{"compound": "wurtzite aluminum nitride", "system": "N–N defect pair (N_i–N_i), charge -2, Cs symmetry, local vibrational mode: the highest of 2", "method": "r²SCAN", "change in harmonic vibrational wavenumber upon ¹⁵N labeling of both ¹⁴N atoms in the defect [cm-1]": -21.8, "¹⁴N → ¹⁵N isotope shift of the harmonic frequency for an N atom 1.52 Å from the defect N atom [cm-1]": -7.7}
{"compound": "4H-SiC", "space_group": "P63mc", "system": "Cl on C's site next to interstitial O, 4H polytype, charge 0, Cs symmetry, local vibrational mode: the only one found about its light atoms", "method": "r²SCAN", "harmonic ¹⁶O → ¹⁸O isotope shift for the defect O atom [cm-1]": -23.9}
{"compound": "HfO2", "space_group": "Pca21", "system": "C on O's site next to Si on Hf's site, charge +2, at a 4-fold site of O, C1 symmetry, local vibrational mode: the highest of 3, shared by the defect's C and Si", "method": "r²SCAN", "remark": "its lab check passed, but had no case like this; the structure may be metastable in r2SCAN", "harmonic vibrational frequency shift on substituting ¹³C for the defect's ¹²C [cm-1]": -20.2, "harmonic vibrational frequency shift on substituting ³⁰Si for the defect's ²⁸Si [cm-1]": -5.6}